Calculated properties

crystal  symmetry  system  method  remark  result
gallium(III) arsenide  -  Feᵢ, net spin 4 μB at charge +2 and 3 μB at charge +1, in a metastable form at charge +1  r²SCAN  -  configuration-coordinate difference ΔQ between the q = +2 and q = +1 equilibrium geometries 2.31 amu^½ Å; max. atomic displacement, +2/+1 0.16 angstrom
interstitial C near the interface of amorphous Al2O3 on amorphous InGaZn4O7  -  2.0 Å into the amorphous Al2O3 from interface 2, bonded to 1 Al + 2 O at charge +2, bonded to 2 Al + 1 O at charge 0  HSE  one site in one model; one charge is only metastable; includes a wider rearrangement of the stack; not converged with the cell's size; this method missed its lab check; includes rebonding  configuration-coordinate difference ΔQ between the +2 and 0 charge states 17.6 amu^½ Å
wurtzite GaN  P63mc  Al on Ga's site next to interstitial H, net spin 1 μB at charge 0 and 0 μB at charge -1  HISS  one charge is never the lowest (negative U); the pair isn't bound at some charges  configuration-coordinate difference ΔQ between the q = 0 and q = -1 equilibrium geometries 2.05 amu^½ Å; max. atomic displacement, 0/-1 0.25 angstrom
β-trisilicon tetranitride  -  Hᵢ-Vac_{Si} complex, net spin 0 μB at charge -1 and 1 μB at charge -2, in a metastable form at charge -2  r²SCAN  one charge is never the lowest (negative U)  configuration-coordinate difference ΔQ between the q = -1 and q = -2 equilibrium geometries 3.99 amu^½ Å; max. atomic displacement, -1/-2 0.88 angstrom